| Formula | Symmetry | expt. | Theory | Heat of formation [eV/atom] |
|---|---|---|---|---|
| orthorhombic BaCuLaTe$_{3}$ | Pnma, orthorhombic | - | r2SCAN | -1.54 |
| tetragonal GeS$_{3}$Sc$_{4}$ | I4/mmm, tetragonal | - | r2SCAN | -1.86 |
| orthorhombic FeIrZr | Imma, orthorhombic | - | r2SCAN | -0.63 |
| kesterite-type copper magnesium tin selenide | - | - | r2SCAN | -0.61 |
| MgSb | P4/nmm | - | r2SCAN | -0.23 |
| trirutile cobalt tantalate | - | - | r2SCAN+U | -2.81 |
| monoclinic ordered AgGaSe$_{0.5}$S$_{1.5}$ | C2, monoclinic | - | r2SCAN+rVV10 | -0.59 |
| YPd2Ge | Pnma | - | r2SCAN | -0.94 |
| NiGeO3 | R-3 | - | r2SCAN | -1.57 |
| rhombohedral S$_{2}$Sc$_{3}$ | R-3m, rhombohedral | - | r2SCAN+rVV10 | -1.72 |
| orthorhombic BiSc$_{2}$Te | Pbcm, orthorhombic | - | r2SCAN+rVV10 | -1.13 |
| stannite BeCu$_{2}$S$_{4}$Sn | - | - | r2SCAN | -0.61 |
| orthorhombic NbSbZr | Pnma, orthorhombic | - | r2SCAN | -0.62 |
| monoclinic GeIr$_{2}$Mg$_{2}$ | C2/c, monoclinic | - | r2SCAN | -0.47 |
| La3P2Te | C2/m | - | r2SCAN | -1.88 |
| hexagonal BaO$_{4}$Sn$_{3}$ | P-62c, hexagonal | - | r2SCAN | -1.86 |
| tetragonal aluminium fluoride (AlF$_{3}$) | P4/nmm, tetragonal | AlF3 (hexagonal, R-3c): formation enthalpy = -1504.1 kJ/mol (298 K) | r2SCAN | -3.85 |
| orthorhombic BaK$_{2}$Mg$_{2}$Pb$_{5}$ | Immm, orthorhombic | - | r2SCAN | -0.30 |
| YHf3N4 | P63/mmc | - | r2SCAN | -1.93 |
| K2AlF5 | P4/mmm | - | r2SCAN | -3.54 |
| bixbyite indium(III) oxide | - | formation enthalpy = -930.9 kJ/mol (298 K) | r2SCAN+rVV10 | -1.91 |
| hexagonal cobalt(II) telluride (CoTe) | P6$_{3}$/mmc, hexagonal | formation enthalpy = -37.6 kJ/mol, or -0.195 eV/atom (NiAs type, 298 K) | r2SCAN+rVV10 | -0.06 |
| monoclinic Cd$_{3}$Cl$_{3}$Sb | Pm, monoclinic | - | r2SCAN+rVV10 | -0.85 |
| orthorhombic antimony sulfide | - | formation enthalpy = -36 kcal/mol (298 K) | r2SCAN+rVV10 | -0.32 |
| rhombohedral Ag$_{3}$PmTe$_{3}$ | R-3, rhombohedral | - | HSE06 | -0.75 |
| monoclinic Li$_{2}$O$_{6}$TeTi | P2/c, monoclinic | - | HSE06 | -2.03 |
| Li2Sn2S3 | C2/m | - | r2SCAN+rVV10 | -0.90 |
| Na7BiO6 | R3 | - | r2SCANh | -1.41 |
| cubic ordered ScSe$_{0.75}$S$_{0.25}$ | Pm-3m, cubic | - | r2SCAN | -1.86 |
| Ba2SnTe3 | C2/m | - | r2SCAN+rVV10 | -1.44 |
| DyAl | Pm-3m | - | r2SCAN | -0.45 |
| monoclinic CNTi$_{4}$ | P2$_{1}$/c, monoclinic | - | r2SCAN+rVV10 | -1.14 |